Computed values

| Compound | Symmetry | Method | Remark | me* [m₀] |
|---|---|---|---|---|
| triclinic SrAg2SiS3Se | P1 | TASK | - | 0.35 |
| trigonal RaCd2As2 | P-3m1 | HSE | - | 0.05 |
| MgGeP2O8 | C2/m | r²SCAN+rVV10 | - | 0.57 |
| tetragonal YScInN3 | I4mm | LDA | doubtful | 0.26 |
| BeCd4Se3Te2 | Imm2 | GGA-PBEsol | - | 0.08 |
| Sr6SeSTe4 | C2/m | GGA-PBEsol | doubtful | 0.35 |
| rhombohedral In4GaP2As3 | R3m | HSE | - | 0.05 |
| triclinic Ca2MgAl2Se6 | P1 | optB86b-vdW | - | 0.32 |
| tetragonal CsMg4PAs2 | P4/mmm | r²SCAN | doubtful | 0.36 |
| Ga3BN2P2 | P-4m2 | AM05 | doubtful: the gap is so narrow that the bands may be inverted | 0.15 |
| Al4P3N | R3m | HSE | - | 0.23 |
| CaPdO3 | P6322 | GGA-PBEsol | doubtful | 2.07 |
| rhombohedral Ag2HfI6 | R-3 | vdW-DF | doubtful | 0.91 |
| tetragonal CdZnSi2As4 | I-4 | PBEsol+D3 | - | 0.08 |
| trigonal Cd3HgSe2Te2 | P3m1 | HSE12 | - | 0.09 |
| Y2Se2Te | P-3m1 | HSE | - | 0.39 |
| orthorhombic PbZnS2 | Pmn21 | GGA-PBEsol | - | 0.39 |
| trigonal HfZr4S3Se7 | P3m1 | TASK | - | 0.64 |
| monoclinic GaAl2N2Sb | P21 | AM05 | - | 0.27 |
| trigonal In4GaAlN6 | P3m1 | SCAN+rVV10 | - | 0.08 |
| tetragonal LaAgTe2 | P-421m | r²SCAN | - | 0.33 |
| monoclinic Cs2SnZn2Te4 | C2/m | PBEsol+U | doubtful | 0.37 |
| trigonal BiGa2Al3As6 | P3m1 | HISS | - | 0.70 |
| Ba3Hf2SnO9 | P-3m1 | r²SCAN | - | 0.76 |
| InGa2AlSb4 | Amm2 | r²SCAN | - | 0.04 |
| triclinic KCdGaTe3 | P1 | LDA | doubtful: the gap is so narrow that the bands may be inverted | 0.16 |
| tetragonal RbHCl2 | I4/mcm | LDA | - | 0.41 |
| Cu2ZnSiSSe3 | Cm | GGA-PBEsol | - | 0.10 |
| rhombohedral Cd2Al3InO8 | R-3m | HSE | - | 0.31 |
| rhombohedral Ca2BiIO6 | R3 | GGA-PBEsol | doubtful | 0.65 |
| LiNbOsPb | F-43m | N12 | - | 0.44 |
| triclinic Y2In2Se3S3 | P1 | r²SCAN | - | 0.38 |